Calculated properties

We ran r²SCAN+rVV10 on Pb4SBr6 in Imm2 and found that its magnetic moment per atom is 0.00 μB per atom.